{"compound": "calcium monosilicide (CaSi)", "space_group": "Cmcm", "system": "jump of one matrix calcium atom into an adjacent vacant calcium site, hop length 3.55 Å, hop vector (0, 0.28, -0.5) in units of the lattice vectors a, b, c", "method": "RPBE", "remark": "not checked against measurements", "energy barrier E_b [eV]": 1.11}
{"compound": "OH-terminated m-HfO₂(1̄11) (terminal OH: 2.3 nm⁻², bridging OH: 2.3 nm⁻²)", "system": "C atom (bonded to O and 2 C) of intact adsorbed acetylacetone (enol), surface coverage 0.76 nm⁻²", "method": "PBEsol ΔSCF on r2SCAN+rVV10 geometries", "remark": "its lab check passed, but had no case like this; at best metastable, as a reacted form is lower; a bond of the surface opens", "C 1s XPS binding energy referred to the vacuum level of the surface before adsorption and calibrated to a single measured peak [eV]": 291.21}
{"compound": "hydroxylated (010) surface of β-Ga₂O₃ with terminal and bridging OH densities of 5.8 and 5.8 nm⁻², respectively", "system": "reaction O-GaEt2* + H2O → O-GaEt(OH)* + C2H6 (co-reactant's ligand exchange; following O-H* + GaEt3 → O-GaEt2* + C2H6; the grafted Ga is bonded to one O and one OH of the surface), in-plane supercell area 1.37 nm²", "method": "r2SCAN+rVV10", "remark": "this method missed its lab check on barriers; a higher saddle may lie on the way; a lower path may exist; the barrier may be largely the molecule's release from another site", "activation barrier relative to the adsorbed state [eV]": 1.39, "energy of the transition state above the separated reactants [eV]": 0.46, "energy barrier of the reverse surface reaction, from adsorbed products [eV]": 1.84}
{"compound": "ScAl7N8", "space_group": "Cm", "system": "Ni on Sc's site, an ordered alloy, with the pure elements as reservoirs", "method": "r2SCAN with HSE06 band edges", "remark": "not checked against measurements", "energy of defect formation with the Fermi level at the gap centre [eV]": 4.67, "equilibrium charge state for a mid-gap Fermi level [e]": 0.00}
{"compound": "NO(ads) on IrSi(011) (b < a < c setting) with outermost Si layer", "method": "RPBE//rev-vdW-DF2", "remark": "the same calculation in rev-vdW-DF2 missed its lab check", "adsorbate binding energy (negative = attractive) [eV]": -0.94, "formation energy relative to NH₃(g), H₂O(g) and H₂(g) [eV]": 3.15}
{"compound": "gaseous NbFCl", "system": "name: chlorofluoroniobium", "method": "binary-encounter-Bethe (BEB) theory on Hartree-Fock orbitals with an ωB97M-V threshold", "remark": "not checked against measurements; Hartree-Fock's electronic state may differ from DFT's", "total cross section for ionization by electron impact at 10 eV [Å²]": 0.229, "total cross section for ionization by electron impact at 12 eV [Å²]": 0.580, "total cross section for ionization by electron impact at 15 eV [Å²]": 1.62, "total cross section for ionization by electron impact at 20 eV [Å²]": 3.53, "total cross section for ionization by electron impact at 30 eV [Å²]": 6.08, "total cross section for ionization by electron impact at 50 eV [Å²]": 8.07}
{"compound": "surface reaction H₂_ads → 2 H_ads at the Co/Si-terminated (100) surface of CoSi", "method": "harmonic transition-state theory on r2SCAN+rVV10//rev-vdW-DF2", "remark": "the same calculation in rev-vdW-DF2 missed its lab check on barriers; the slab's lower magnetic state isn't used", "log10 of the rate constant of the forward reaction in s⁻¹ at 200 °C": 9.6, "log10 of the rate constant of the forward reaction in s⁻¹ at 300 °C": 10.3, "log10 of the rate constant of the forward reaction in s⁻¹ at 400 °C": 10.7, "log10 of the reverse reaction rate per site in s⁻¹ at unit coverages and 300 °C": 12.5, "log10 of the reactive sticking coefficient at 300 °C": 0.0}
{"compound": "gas-phase dissociative electron attachment e⁻ + NHSiMe3 → (CH3)3SiN + H⁻", "system": "parent molecule: trimethylsilylaminyl radical", "method": "PBE0-D3(BJ)//ωB97X-D3(BJ)", "remark": "not checked against measurements", "thermochemical threshold at 0 K [eV]": 3.42}
{"compound": "Cl-terminated Si(100)-(2×1) (one Cl per dimer atom)", "system": "Mo atom (in Cl2MoO2; bonded to 2 O and 2 Cl, and to Cl of the surface) of reacted MoO2Cl2 (turned into Cl3MoO2 (with Cl from the slab, on Si)), surface coverage 0.85 nm⁻²", "method": "r2SCAN on r2SCAN+rVV10 geometries", "remark": "other products may be lower", "Bader effective charge of molybdenum in the ground state [e]": 2.44}
{"compound": "hydroxylated α-cristobalite SiO₂(101) with 4.9 single silanols per nm²", "system": "etch step (*O)2(*S)SiF + HF(g) → (*O)(*S)SiF2 + *OH (HF breaking the Si-O back bond; S in place of one of the site's O neighbours), 1.63 nm² slab cell", "method": "ωB97M-V//r2SCAN+rVV10 with a CCSD(T) cluster correction", "remark": "not checked against measurements", "ΔE_ads before reaction (negative if bound) [eV]": -0.63, "energy of the product relative to the separated reactants [eV]": 0.17}
{"compound": "bare Co(0001) slab", "system": "Si atom (in C6H18N3Si; bonded to 3 N, and to 3 Co of the surface) of reacted SiH(NMe2)3 (split into C6H18N3Si (on Co) and H (on Co)), surface coverage 1.19 nm⁻²", "method": "RPBE ΔSCF on r2SCAN+rVV10 geometries", "remark": "not checked against measurements; other products may be lower", "core-level Si 2p3/2 binding-energy shift (relative to Si bonded to H and 3 N in gaseous SiH(NMe2)3, after adding the adsorbate-free surface's work function) [eV]": -0.63}
{"compound": "Mg-substituted rutile TiO₂ (8-f.u. supercell, 1 Mg_Ti, 1 oxygen vacancy)", "system": "lowest-energy config. found, (001) film, ε_biaxial = +2%, SG Cm, ideal rutile axes a ≤ b", "method": "PBEsol on r2SCAN+rVV10 geometries", "remark": "not checked against measurements", "average BEC of O along a [e]": -2.62, "site-averaged b-axis Born effective charge of oxygen [e]": -2.62, "mean O Born charge Z* parallel to the c axis [e]": -3.14}
{"compound": "interstitial B at the metastable form of the coincidence interface of Si-terminated NiSi2(111) with O-terminated α-quartz SiO2(0001)", "system": "Γ = 1/0.88 atoms/nm², 7:4 interface supercell, twisted by 19.1°, SiO₂ lattice strained 2.4% and 2.4%", "method": "DFT-PBEsol", "remark": "not checked against measurements; an idealized interface, with no sites tried inside the SiO2; the partner has distorted; the clean interface may be only metastable", "minimum segregation energy over all sites, referenced to an interstitial site in bulk NiSi₂ (negative = attractive) [eV]": -3.25}
{"compound": "amorphous In-Ga-Zn-O (In:Ga:Zn = 1:3:6)", "system": "O atom (bonded to 2 In and 2 Zn; to 2 In and 1 Zn without the defect; 3.47 Å from the defect) at interstitial H (charge +1; as a hydroxyl; nearest metals Ga at 2.3 Å, Zn at 2.5 Å, In at 2.6 Å, In at 2.9 Å and Ga at 2.9 Å)", "method": "HSE06 on r2SCAN geometries", "remark": "such values missed their lab check; a learned potential made the glass", "NQCC C_Q for ¹⁷O [MHz]": -2.86}
{"compound": "W_ad on free-standing ML h-BN", "method": "r2SCAN+rVV10 with spin–orbit coupling", "remark": "such values missed their lab check", "E(0/+) - E_VBM [eV]": 1.20, "vacuum-referenced (+1/0) charge transition level [eV]": -4.84, "E(−/0) - E_VBM [eV]": 4.53, "vacuum-referenced (0/-1) charge transition level [eV]": -1.51}
{"compound": "single gas-phase pair of neutral Cs and Hf atoms", "system": "lowest-energy electronic solution found, head-on encounter, energy as E_CM", "method": "scalar-relativistic Hartree-Fock", "remark": "not checked against measurements", "distance of closest approach at 300 eV [Å]": 1.017, "distance of closest approach at 1000 eV [Å]": 0.751, "distance of closest approach at 3000 eV [Å]": 0.553}